{"compound": "hexagonal AuZnZr", "space_group": "P6₃/mmc", "system": "(101̄2) facet", "method": "r2SCAN", "electron work function [eV]": 4.13}
{"compound": "Nb6Tc7Al", "space_group": "R-3", "system": "(01-12) surface", "method": "r2SCAN", "electron work function [eV]": 3.98}
{"compound": "hexagonal Hf₂ReV₃", "space_group": "P6₃/mmc", "system": "(101̄0) facet", "method": "r2SCAN", "electron work function [eV]": 3.76}
{"compound": "cubic AuIn₂", "space_group": "Fm3̄m", "system": "(100) facet", "method": "r2SCAN", "electron work function [eV]": 4.35}
{"compound": "triclinic NNd₅Se₄", "space_group": "P1̄", "system": "(1̄21) facet", "method": "r2SCAN", "electron work function [eV]": 2.46}
{"compound": "tetragonal Cu₆GeNi", "space_group": "P4/mmm", "system": "(113) facet, no spin", "method": "r2SCAN", "electron work function [eV]": 4.71}
{"compound": "eta carbide (CFe₂)", "system": "(210) facet", "method": "r2SCAN", "electron work function [eV]": 4.78}
{"compound": "Ti3Al7", "space_group": "C2/m", "system": "(11-1) surface", "method": "PBEsol", "electron work function [eV]": 4.48}
{"compound": "orthorhombic Ge₆NiSc₂", "space_group": "Cmmm", "system": "(150) facet, no spin", "method": "r2SCAN", "electron work function [eV]": 4.10}
{"compound": "trigonal LiMnSe₂", "space_group": "P3̄m1", "system": "(101̄0) facet", "method": "r2SCAN", "electron work function [eV]": 5.59}
{"compound": "TlTiTe2", "space_group": "P-3m1", "system": "(01-11) surface", "method": "r2SCAN", "electron work function [eV]": 4.34}
{"compound": "cubic Al₂CMo₃", "space_group": "P4₁32", "system": "(211) facet", "method": "r2SCAN", "electron work function [eV]": 4.08}
{"compound": "orthorhombic HfNi", "space_group": "Pnma", "system": "(101) facet, no spin", "method": "r2SCAN", "electron work function [eV]": 3.87}
{"compound": "orthorhombic BRuZr", "space_group": "Pmma", "system": "(211) facet", "method": "PBEsol", "electron work function [eV]": 4.11}
{"compound": "AlB2-type B₂V", "system": "(101̄1) facet", "method": "r2SCAN", "electron work function [eV]": 4.68, "experiment": "B2V (P6/mmm): work function 3.95 eV (thermionic emission)"}
{"compound": "Ac3Cu4Ge4", "space_group": "Immm", "system": "(112) surface", "method": "r2SCAN", "electron work function [eV]": 3.35}